trigonal Sc3In2GaN6 in P3m1, #156, +3.38% shear strain between [1-100] and [0001]
functional: PBEsol
remark: without LO-TO splitting
maximum zone-center phonon frequency (no LO-TO splitting): 663 1/cm

triclinic SnPbW2S8 in P1, #1
functional: HSE06
mean density of states in a window of roughly ±0.4 eV centred on EF: 0.285 states/eV per atom

trigonal ordered Zn0.5Hg0.5Se0.5Te0.5 in P3m1, #156, +1.5% biaxial strain in the (001) plane
functional: PBEsol
remark: without LO-TO splitting
maximum zone-center phonon frequency (no LO-TO splitting): 211 1/cm

trigonal TaMn3Ge2C2 in P3m1, #156
functional: PBEsol+DMFT
largest long-lived d-shell local moment in the paramagnetic state: 1.712 μ_B
largest instantaneous d-shell magnetic moment: 2.453 μ_B

Zr2WN3 in Immm
functional: MACE-MPA-0 (machine-learned potential)
arithmetic mean of the Voigt and Reuss shear moduli: 56.24 GPa
Hill Young's modulus EH: 157.9 GPa
Poisson's ratio (Hill): 0.404
aggregate compressional wave velocity VP: 5.958 km/s
polycrystalline transverse sound velocity: 2.394 km/s
Debye temperature (elastic): 357.5 K

tetragonal SrCu2Se2 in I4/mmm, #139
functional: PBEsol
E_form: -0.8 eV atom⁻¹

trigonal In4NAs3 in P3m1, #156, at 3 GPa
functional: PBEsol
volume per atom: 24 A^3/atom

Ag2ScGaSSe3 in P1
functional: HSE06
volume per atom: 26 A^3/atom

Rb2BeO2 in Ibam
functional: BEEF-vdW
E_form: -1.7 eV atom⁻¹

orthorhombic VIrO4 in Cmmm, #65
functional: PET-OMat-S (machine-learned potential)
volume per atom: 11 A^3/atom

Ca2AuZn6 in P-3m1
functional: PBEsol
remark: without LO-TO splitting
maximum zone-center phonon frequency (no LO-TO splitting): 212 1/cm

tetragonal K2LiIrCl6 in I4/m, #87
functional: PBEsol
arithmetic mean of the Voigt and Reuss shear moduli: 9.75 GPa
Hill Young's modulus EH: 26.14 GPa
stiffness matrix element C11: 46.68 GPa
stiffness matrix element C12: 18.32 GPa
stiffness matrix element C13: 20.90 GPa

Nb2AlC in Cm
functional: HSE06
calculated energy gap: 0.0 eV
experiment: Nb2AlC (MAX phase, P63/mmc): band gap 0 eV (a metal, no gap)

Hf3MoSi2 in P2/m
functional: PBEsol
remark: doubtful: the average over energy may be far from the value at the Fermi level itself, and can even change the other way
mean density of states in a window of roughly ±0.4 eV centred on EF: 0.568 states/eV per atom

hexagonal Zr2Cd in P6_3/mmc, #194, on the lattice of Zr2In
functional: r²SCAN
remark: without LO-TO splitting
maximum zone-center phonon frequency (no LO-TO splitting): 174 1/cm

tetragonal Cd2SO in P-4m2, #115
functional: PET-OMat-S (machine-learned potential)
average lattice thermal conductivity at 300 K: 6.991 W/m-K
lattice contribution to the thermal conductivity normal to the c axis at 300 K: 8.081 W/m-K
κL along the c axis at 300 K: 4.812 W/m-K
isotopically pure lattice thermal conductivity κ_pure at 300 K, averaged over x, y and z: 7.168 W/m-K

Ca3Mg2Al in P4/mmm
functional: PBEsol
basal-plane ρλ: 13.89 10⁻¹⁶ Ω m²
(ρλ)_c: 15.53 10⁻¹⁶ Ω m²
Poisson's ratio (Hill): 0.270
aggregate compressional wave velocity VP: 5.211 km/s
polycrystalline transverse sound velocity: 2.926 km/s
Debye temperature (elastic): 318.5 K

monoclinic KRbIn2As2O in Cm, #8, +1.5% shear strain between [010] and [100]
functional: PBEsol
elastic strain energy: 0.345 meV/atom
τ_shear: 0.280 GPa

monoclinic K3AlGa2Sb3H3 in Cm, #8
functional: r²SCAN
density: 3.496 g/cc
mean distance to the closest neighbouring atom: 2.173 Å
a: 7.505 Å
unit cell dimension b: 13.00 Å
lattice constant c: 6.825 Å
angle between the a and c axes of the conventional cell: 111.5 degrees

orthorhombic Al2NP in Pmn2_1, #31, -1.5% biaxial strain in the (001) plane
functional: HSE06
calculated smallest direct gap: 1.122 eV

La3RuZn2 in P4/mmm, -0.8% biaxial strain in the (001) plane
functional: HSE06
mean density of states in a window of roughly ±0.2 eV centred on EF: 0.863 states/eV per atom
elastic strain energy: 0.562 meV/atom
average in-plane normal stress (+ tensile, − compressive): -0.636 GPa

trigonal Sc3Zn2Ga in P-3m1, #164
functional: r2SCAN+SOC
volume per atom: 19 A^3/atom

SrY2Al9 in R-3m, on the lattice of LaY2Al9
functional: r²SCAN
phonon-induced electrical resistivity parallel to the basal plane at 300 K: 27.06 μΩ-cm
ρph(300 K) along c: 32.31 μΩ-cm
e-ph coupling constant: 0.313
electron mean free path λ (300 K): 8.136 nm

monoclinic Y2CoGa3 in Cm, #8
functional: PBEsol
aggregate compressional wave velocity VP: 4.778 km/s
polycrystalline transverse sound velocity: 2.606 km/s
Debye temperature (elastic): 327.3 K

orthorhombic ordered Cd0.5Mg0.5S0.75Se0.25 in Pmm2, #25, at 3 GPa
functional: sX-LDA
calculated energy gap: 2.5 eV

tetragonal BaAu4ZnIn in I-4m2, #119
functional: r²SCAN
calculated energy gap: 0.0 eV

tetragonal ordered Ba0.5Ca1.5Zn in P4mm, #99
functional: HISS
volume per atom: 35 A^3/atom

LuSc3S4F4 in I4mm, +2.25% biaxial strain in the (110) plane, other dimensions held
functional: HISS+SOC
calculated energy gap: 2.2 eV

tetragonal MgTiPt2 in P4/mmm, #123
functional: r²SCAN
mean density of states in a window of roughly ±0.2 eV centred on EF: 0.374 states/eV per atom
spin polarisation near the Fermi level: 28.80 %
maximum site-projected spin moment: 0.552 μ_B
Drude plasma energy ħω_p averaged over directions: 4.871 eV
ab-plane unscreened plasma frequency: 4.285 eV
Drude plasma frequency for light polarized along c: 5.872 eV

tetragonal RuTiAl in I4mm, #107, +4.5% shear strain between [110] and [001]
functional: r²SCAN
mean density of states in a window of roughly ±0.2 eV centred on EF: 0.373 states/eV per atom
average Fermi velocity: 2.690 10⁵ m/s
spin polarisation near the Fermi level: 33.78 %
maximum site-projected spin moment: 0.614 μ_B
elastic strain energy: 9.852 meV/atom
τ_shear: 4.758 GPa

trigonal ordered WVS0.5Se3.5 in P3m1, #156, on the lattice of W2Mo2SSe7
functional: r2SCAN+rVV10
mean density of states in a window of roughly ±0.4 eV centred on EF: 0.195 states/eV per atom
spin polarisation near the Fermi level: -25.72 %
maximum site-projected spin moment: 1.071 μ_B

tetragonal ordered HfTaSe0.75S0.25 in I4mm, #107
functional: rVV10
stiffness matrix element C33: 62.02 GPa
stiffness matrix element C44: 33.29 GPa
Poisson's ratio (Hill): 0.231